| compound | system | functional | distance from the Er atom to its nearest neighbour, O (charge 0) [Å] | displacement of the Er atom from the lattice site (charge 0) [Å] |
|---|---|---|---|---|
| yttrium aluminum garnet (Y3Al5O12) | point defect Er_Al, Wyckoff 16a site, 6-fold coordinated by O, mean neighbour distance 1.92 Å | r2SCAN | 2.17 | 0.00 |